According to AM05, La3Ge in Pm-3m has a bulk modulus K of 50 GPa.

According to DFT-PBEsol, ZnBi2SnO6 in R3 has a theoretical bandgap of 3.03 eV.

According to hybrid DFT (HSE06), MnAu5 in P-62m (+2.25% shear strain between [0001] and [1-100]) has a near-Fermi-level density of states (DOS, window half-width ≈ 0.2 eV) of 0.262 states/eV per atom, a spin polarisation near the Fermi level of -12.01 %, a largest single-site spin moment (m_max) of 4.613 μB, a strain energy of 0.586 meV per atom and a tangential stress of 0.463 GPa.

At the r2SCAN+D3(BJ)+SOC level, FrCs3Br4 in Cmmm (remark: doubtful) shows a m_h* (harmonic average over directions) of 1.508 m_e.

According to DFT (r2SCAN), K4Pb2BiSb3 in Cm has a V/N of 42.5 Å3/atom.

At the hybrid DFT (HSE06) level, AlBN2 in R3m (-0.75% uniaxial strain along [0001]) shows a theoretical bandgap of 4.25 eV.

At the hybrid DFT (HSE06) level, ScGaO3 in C2/m shows a V/N of 13.4 Å3/atom.

At the OFR2 level, ordered WSi0.75Ge0.25 in C2/m (on the lattice of Ti4Si3Ge) shows a theoretical bandgap of 0.00 eV.